First-principles data

## DyNi4Cd (F-43m, no. 216), In-for-Cd substitution, 1 out of 4
HSE03 results
remark: not the ground state
D(E) averaged from about 0.4 eV below to about 0.4 eV above E$_F$: 0.753 states/eV per atom
spin polarisation in the vicinity of the Fermi level: -54.82 %
total magnetic moment per cell: 24.94 Bohr magnetons
largest on-site spin moment: 4.773 Bohr magnetons

## BaSrZnAl (R3m), substitutional potassium on the strontium site, 1 in 7
optB88-vdW results
D(E) averaged from about 0.4 eV below to about 0.4 eV above E$_F$: 0.971 states/eV per atom

## HfPd$_2$Te$_6$ (P-3m1)
rVV10 results
D(E) averaged from about 0.4 eV below to about 0.4 eV above E$_F$: 0.528 states/eV per atom

## HfBi$_3$ (Cmcm)
HSE06 results
D(E) averaged from about 0.4 eV below to about 0.4 eV above E$_F$: 0.450 states/eV per atom
G$_{VRH}$: 28.60 GPa
VRH-averaged elastic modulus E: 74.44 GPa
isotropic Poisson ratio (VRH): 0.301
longitudinal sound velocity v$_l$ (polycrystalline): 2.887 km/s
transverse sound velocity v$_t$ of the polycrystalline aggregate: 1.539 km/s

## Ti$_6$N$_2$O (P-31m)
LDA results
D(E) averaged from about 0.4 eV below to about 0.4 eV above E$_F$: 0.763 states/eV per atom

## LaRh$_2$Si$_2$N (I4/mmm), substitutional oxygen on the nitrogen site, 1 in 5
PBEsol results
D(E) averaged from about 0.4 eV below to about 0.4 eV above E$_F$: 0.398 states/eV per atom

## MgRhZn (I4mm), Al substituting for Zn, 1 in 9
HSEsol results
D(E) averaged from about 0.4 eV below to about 0.4 eV above E$_F$: 0.215 states/eV per atom

## Zr3C2N (C2/m)
PBEsol results
D(E) averaged from about 0.4 eV below to about 0.4 eV above E$_F$: 0.195 states/eV per atom

## γ-TiAl (P4/mmm), substitutional molybdenum on the titanium site, 1 in 16
r²SCAN+rVV10 results
D(E) averaged from about 0.4 eV below to about 0.4 eV above E$_F$: 0.762 states/eV per atom

## La$_2$InGe$_2$ (P4/mbm), substitutional zirconium on the lanthanum site, 25% Zr
HLE17 results
D(E) averaged from about 0.4 eV below to about 0.4 eV above E$_F$: 1.272 states/eV per atom

## Zr$_3$MnAl$_3$Si$_2$ (P-62m), neutral antisite zirconium on the silicon sublattice, 27-atom cell
HSE06 results
D(E) averaged from about 0.4 eV below to about 0.4 eV above E$_F$: 0.323 states/eV per atom

## Ca$_2$NiZn$_7$ (C222)
r²SCAN+rVV10 results
remark: doubtful
D(E) averaged from about 0.4 eV below to about 0.4 eV above E$_F$: 0.422 states/eV per atom

## Sr$_2$Au$_4$InGa$_3$ (P-4m2), neutral vacant gallium site (4-fold site), 30-atom cell
MS1 results
D(E) averaged from about 0.4 eV below to about 0.4 eV above E$_F$: 0.442 states/eV per atom

## Mg$_3$Y$_3$PtSi$_2$ (P31m)
PBEsol results
D(E) averaged from about 0.4 eV below to about 0.4 eV above E$_F$: 0.397 states/eV per atom

## AgCu$_2$GaS$_4$ (Pmn2$_1$), neutral vacant copper site, 32-atom cell
HSE06 results
D(E) averaged from about 0.4 eV below to about 0.4 eV above E$_F$: 0.567 states/eV per atom

## HfZrCu$_2$Sn$_4$ (P4mm), substitutional yttrium on the zirconium site, 1 in 4
r²SCAN+SOC results
D(E) averaged from about 0.4 eV below to about 0.4 eV above E$_F$: 0.394 states/eV per atom